DFT results

Task: estimate the AM05 result for Fe2LaPb [P6_3/mmc, No. 194].
Answer: D(E) averaged from about 0.2 eV below to about 0.2 eV above EF 0.926 states/eV per atom, spin polarization P close to the Fermi level -22.82 % and maximum site-projected spin moment 1.877 Bohr magnetons

Task: estimate the vdW-DF2 result for C3Cr2La2 [C2/m, No. 12].
Answer: D(E) averaged from about 0.2 eV below to about 0.2 eV above EF 0.653 states/eV per atom

Q: What does r2SCAN meta-GGA give for Ge4Lu3Sc [Cm, No. 8] ((010) plane strained biaxially by +2%)?
A: The D(E) averaged from about 0.2 eV below to about 0.2 eV above EF is 0.411 states/eV per atom and the half-trace of the in-plane stress tensor (compression negative) is 3.734 GPa.

Task: estimate the r2SCAN meta-GGA result for AsCu3Te4 [I-42m, No. 121] (under +4.5% shear between [110] and [001]).
Answer: D(E) averaged from about 0.2 eV below to about 0.2 eV above EF 0.339 states/eV per atom, strain energy per atom 4.938 meV atom⁻¹ and stress in shear 1.303 GPa

Task: estimate the DFT (PBEsol) result for TiTaCu5Pt [Pmm2] (-2.4% biaxial strain in the (001) plane).
Answer: D(E) averaged from about 0.2 eV below to about 0.2 eV above EF 0.653 states/eV per atom, strain energy per atom 12.68 meV atom⁻¹ and half-trace of the in-plane stress tensor (compression negative) -6.588 GPa

Task: estimate the DFT (PBEsol) result for C15 GdMg2.
Answer: D(E) averaged from about 0.2 eV below to about 0.2 eV above EF 1.409 states/eV per atom, spin polarization P close to the Fermi level 6.79 % and maximum site-projected spin moment 6.930 Bohr magnetons

Task: estimate the r2SCAN+rVV10 result for Al4CuRh [C2/m, No. 12].
Answer: D(E) averaged from about 0.2 eV below to about 0.2 eV above EF 0.280 states/eV per atom

Task: estimate the vdW-DF-cx result for Bi3Sc4Se [Cmmm, No. 65] (external pressure of 1.5 GPa).
Answer: D(E) averaged from about 0.2 eV below to about 0.2 eV above EF 0.385 states/eV per atom

Task: estimate the DFT (PBEsol) result for AsBiGaLa [C222_1, No. 20] (external pressure of 0.5 GPa).
Answer: D(E) averaged from about 0.2 eV below to about 0.2 eV above EF 0.091 states/eV per atom

Q: What does rVV10+SOC give for Ba4CuPdZn2 [P-6m2, No. 187]?
A: The D(E) averaged from about 0.2 eV below to about 0.2 eV above EF is 0.905 states/eV per atom.

Q: What does LAK give for C4HfPTa4 [I4/mmm, No. 139]?
A: The D(E) averaged from about 0.2 eV below to about 0.2 eV above EF is 0.312 states/eV per atom.

Q: What does MS0 give for Ge2NSc2Y2 [I4/mmm, No. 139]?
A: The D(E) averaged from about 0.2 eV below to about 0.2 eV above EF is 0.720 states/eV per atom.

Q: What does r2SCAN+rVV10 give for Ge3Mn2PtSc3 [Amm2, No. 38] (spin-restricted)?
A: The D(E) averaged from about 0.2 eV below to about 0.2 eV above EF is 0.574 states/eV per atom.

Task: estimate the r2SCAN meta-GGA result for AgCo3Ru [R3m, No. 160].
Answer: D(E) averaged from about 0.2 eV below to about 0.2 eV above EF 0.807 states/eV per atom, spin polarization P close to the Fermi level -29.07 % and maximum site-projected spin moment 2.019 Bohr magnetons

Q: What does r2SCAN meta-GGA give for Ti2GeN [P63/mmc] (+2.25% shear strain between [0001] and [1-100])?
A: The D(E) averaged from about 0.2 eV below to about 0.2 eV above EF is 0.505 states/eV per atom, the strain energy per atom is 2.644 meV atom⁻¹ and the stress in shear is 2.926 GPa.

Q: What does rMS-RPBEl give for CoMgMnPt [F-43m, No. 216] (in the unit cell of MgMnRhPt)?
A: The D(E) averaged from about 0.2 eV below to about 0.2 eV above EF is 0.896 states/eV per atom, the ⟨vF⟩ is 2.674 10⁵ m/s, the spin polarization P close to the Fermi level is -54.01 % and the maximum site-projected spin moment is 3.738 Bohr magnetons.

Task: estimate the DFT (PBEsol) result for C3Ga2Hf5 [R-3m, No. 166] ((10-10)-plane biaxial strain: +1.6%, cell clamped out of plane).
Answer: D(E) averaged from about 0.2 eV below to about 0.2 eV above EF 0.258 states/eV per atom, strain energy per atom 9.121 meV atom⁻¹ and half-trace of the in-plane stress tensor (compression negative) 5.851 GPa

Q: What does DFT (PBEsol) give for LiMoOP [Pmma, No. 51] ((100) plane strained biaxially by -2.4%) (remark: doubtful: the k-mesh, or the interpolation on it, may be too coarse)?
A: The D(E) averaged from about 0.2 eV below to about 0.2 eV above EF is 0.630 states/eV per atom.

Q: What does WC give for Ga2MgPt4Zr [Amm2, No. 38]?
A: The D(E) averaged from about 0.2 eV below to about 0.2 eV above EF is 0.353 states/eV per atom.

Q: What does SCAN give for MoP2Sb2W [Cm, No. 8] ((001) plane strained biaxially by -1.2%)?
A: The D(E) averaged from about 0.2 eV below to about 0.2 eV above EF is 0.180 states/eV per atom.

Q: What does HSE12s give for PtS6V2 [C2/m, No. 12] (external pressure of 1.5 GPa)?
A: The D(E) averaged from about 0.2 eV below to about 0.2 eV above EF is 0.134 states/eV per atom.

Task: estimate the SCAN result for La4Ge2SSe [Cmmm].
Answer: D(E) averaged from about 0.2 eV below to about 0.2 eV above EF 0.239 states/eV per atom

Q: What does vdW-DF2 give for CrIr3Ru2 [Amm2, No. 38]?
A: The D(E) averaged from about 0.2 eV below to about 0.2 eV above EF is 0.797 states/eV per atom.

Task: estimate the DFT (PBEsol) result for Cu4MgTi [F-43m, No. 216].
Answer: D(E) averaged from about 0.2 eV below to about 0.2 eV above EF 0.575 states/eV per atom

Task: estimate the HISS result for AlCu4Sc5 [P4/mmm, No. 123].
Answer: D(E) averaged from about 0.2 eV below to about 0.2 eV above EF 0.488 states/eV per atom

Q: What does DFT-LDA give for Mo2Se [P-3m1, No. 164]?
A: The D(E) averaged from about 0.2 eV below to about 0.2 eV above EF is 0.827 states/eV per atom.

Q: What does AM05 give for CuPdV2 [P4/mmm, No. 123] (under +3% shear between [001] and [110])?
A: The D(E) averaged from about 0.2 eV below to about 0.2 eV above EF is 0.988 states/eV per atom, the ⟨vF⟩ is 3.116 10⁵ m/s, the strain energy per atom is 4.539 meV atom⁻¹ and the stress in shear is 3.747 GPa.

Task: estimate the HLE17 result for GaRhZn2 [P2_1/m, No. 11].
Answer: D(E) averaged from about 0.2 eV below to about 0.2 eV above EF 0.358 states/eV per atom

Task: estimate the DFT (PBEsol) result for B4V3 [Immm, No. 71] (external pressure of 2 GPa).
Answer: D(E) averaged from about 0.2 eV below to about 0.2 eV above EF 0.401 states/eV per atom

Task: estimate the HSE06 hybrid DFT result for PtS3SnTe [P3m1, No. 156].
Answer: D(E) averaged from about 0.2 eV below to about 0.2 eV above EF 0.159 states/eV per atom

Task: estimate the HSE06 hybrid DFT result for HfMoW2Si4 [Pmmm].
Answer: D(E) averaged from about 0.2 eV below to about 0.2 eV above EF 0.437 states/eV per atom

Q: What does r2SCAN meta-GGA give for HgNiSn2U2 [P-6m2, No. 187]?
A: The D(E) averaged from about 0.2 eV below to about 0.2 eV above EF is 0.880 states/eV per atom, the spin polarization P close to the Fermi level is 35.35 % and the maximum site-projected spin moment is 2.860 Bohr magnetons.